Calculated properties

formula; symmetry; case; theory; surface energy γ [J/m2]
V₂Ru; I4/mmm; (101)-oriented surface, outermost layer V, subsurface Ru; r²SCAN; 3.2
BaAg₃Al₂; Cmcm; (100)-oriented surface, outermost layer half a plane of BaAg, subsurface AgAl; r²SCAN; 0.9